DFT results

B3N2P (I-4m2, #119) (under biaxial strain of -1% in the (100) plane) was studied in DFT (PBEsol), where its cell parameter along the c axis equals 11.74 Å, its D_calc equals 3.386 g/cm^3, its average distance from each atom to its closest neighbor equals 1.656 Å, its distance from nitrogen to the closest atom in its first coordination shell equals 1.612 Å, its longest center-to-vertex distance in the N coordination polyhedron equals 1.629 Å and its relative change in the (100) interplanar spacing equals 0.332 %.